First-principles data

[r2SCAN+rVV10] Ta8WOsSb2 [P-4m2]: E_f = -0.17 eV atom⁻¹
[r2SCAN+rVV10] Al2AuCuTe4 [I-42m, No. 121]: calculated band gap = 0.85 eV
[r2SCAN, from the Fermi surface] Y2SrTe8Se2 [P-4m2, No. 115]: mean plasma frequency = 7.03 eV
[Boltzmann equation in r2SCAN] ZrHf2N4 [Cmcm, No. 63]: coherence fraction κC/(κP + κC) at room temperature from r2SCAN BTE calculations = 3.78 %, κph anisotropy (most conductive over least conductive direction) at room temperature in r2SCAN = 2.4, smallest principal value of the lattice thermal conductivity tensor at room temperature calculated with the r²SCAN functional = 8.42 W/mK, mean relative phonon linewidth at room temperature (r2SCAN) = 1.7 %, directionally averaged lattice thermal conductivity κL at room temperature from the r2SCAN phonon BTE = 12.74 W/mK
[DFT (r2SCAN)] ScB4 [P4/mbm, No. 127]: magnetization M = 0.00 Bohr magnetons per atom
[DFT (PBEsol)] Y7LaSr8Te4S12 [R3m, No. 160]: magnetization M = 0.00 Bohr magnetons per atom
[r2SCAN+rVV10] BaHfSe3 [P63/mmc]: mass per unit volume = 6.55 g/cm³, energy relative to competing phases = 61 meV atom⁻¹, cohesive energy per atom = 5.29 eV atom⁻¹, density of states at the Fermi energy = 0.02 per eV per atom
[HSE06 with independent particles] Li3SmAt6 [C2/m], wavelength: 193: optical absorption coefficient at 193 nm (HSE06 bands) = 98.24 per μm, ε∞ (HSE06-IPA) = 4.82, Vd (HSE06 bands) = 13.4
[r2SCAN+U] Nb2Fe2Pb3BaO12 [P4_2nm, No. 102]: FM stabilisation energy against the most favourable competing order = -13 meV per magnetic atom
[r2SCAN, at 300 K with vibrations] AlTiSbO6 [P42nm]: equilibrium volume at room temperature (r2SCAN + phonons) = 10.38 Å³ per atom
[MPB, on r2SCAN with the gap of HSE06] α-rhombohedral elemental boron: minimum pitch between two waveguides at 1550 nm = 1170 nm
[r2SCAN, from the Fermi surface] GaNi [P6/mmm, No. 191]: mean plasma frequency = 5.61 eV